When a manganese substitutional on magnesium (MnMg) in CaMg2Rh intermetallic [Pnma, No. 62] (1 out of 16) is calculated with DFT (PBEsol), the a-axis lattice constant is 7.771 angstrom, the lattice constant b is 7.791 angstrom, the unit-cell parameter c is 5.596 angstrom, the average nearest-neighbor distance at the 12-coordinate dopant site is 3.055 angstrom and the relative variation of the volume per atom is -0.953 %.
We ran r2SCAN meta-GGA on the (101) surface plane of niobium aluminum boride Nb4AlB [P4/mcc, No. 124] (5.8 Å thick layer) and found that its WF is 3.77 eV.
When a 2D sheet of Pt2S3Se is calculated with HSE06 hybrid DFT (remark: doubtful), the electron affinity is 4.58 eV.
We ran Stillinger-Weber (force field) on the (110) surface plane of cadmium zinc sulfide CdZnS2 [Pmn21, No. 31] (13.7 Å thick layer) and found that its surface energy is 0.87 J m-2.
We ran PBEsol+D3 on Sr6AsPSb2 [Pmm2] and found that its formation enthalpy is -1.20 eV/atom.
When Ta3Nb3Pt2 intermetallic [R32, No. 155] is calculated with MS2, the formation enthalpy is -0.42 eV/atom.
We ran r2SCAN meta-GGA on RaMg2S3 [Immm] and found that its formation enthalpy is -1.89 eV/atom.
We ran MS-B86bl on a neutral vacancy on the phosphorus sublattice (VP) (site 3 of 3) in Ga8P6AsSb [Amm2, No. 38] (periodic cell with 32 atoms) and found that its theoretical widest band gap in the vicinity of the Fermi level is 0.279 eV and its theoretical HOMO-LUMO energy gap ΔEHL is 0.000 eV.